Simulation summary

SrCr3Ga5 (space group P4/nmm)
functional: r²SCAN
formation energy: -0.2 eV/atom